| compound | system | method | remark | result |
|---|---|---|---|---|
| α-cristobalite SiO2(101) slab with a surface concentration of 4.9 F atoms per nm² | ligand transfer F* + Hacac → acac* + HF, which hands acac to a top Si atom (originally bonded to 3 O and 1 F), in-plane supercell area: 1.63 nm2 | ωB97M-V//r²SCAN+rVV10 | not checked against measurements | adsorption energy before reaction (negative if bound) -0.56 eV; reaction energy (from the separated reactants to the adsorbed products, before desorption) 0.24 eV; reaction energy (from the separated reactants to the separated products, in the surface's lowest form found) 0.33 eV |
| Cl-terminated Si(100)-(2×1) (one Cl per dimer atom) | etch step (*Si)2(*SiCl)SiCl + H2O(g) → (*Si)2SiCl(OH) + *SiHCl (H2O breaking the Si-Si dimer bond), lateral cell size: 1.18 nm² | HSE06-D3(BJ)//r²SCAN+rVV10 with a ωB97M-V cluster correction | not checked against measurements | adsorption energy before reaction (negative if bound) -0.13 eV; reaction energy (from the separated reactants to the product) -0.32 eV |
| clean Si(001)-2×1 | reaction AsH3(g) → AsH2* + H* (dissociative adsorption; AsH2 goes to the Si atom and H to the Sb atom) at the two atoms of one dimer (bare Si and bare Sb), 2.36 nm² cell | r²SCAN+rVV10 | not checked against measurements; the adsorbed state is at another site | adsorption energy before reaction (negative if bound) -0.94 eV |
| bare a-HfO2 slab | ligand transfer O* + Hacnac → O-H* + acnac* (acnac = 4-iminopent-2-en-2-olate), which hands acnac to a top Hf atom (originally bonded to 5 O), in-plane supercell area: 1.19 nm2 | HSE06-D3(BJ)//r²SCAN+rVV10 | not checked against measurements; one patch of a glass that a learned potential made | adsorption energy before reaction (negative if bound) -2.53 eV; reaction energy (from the separated reactants to the product) -2.21 eV; reaction energy (from the separated reactants to the product, in the surface's lowest form found) -3.12 eV |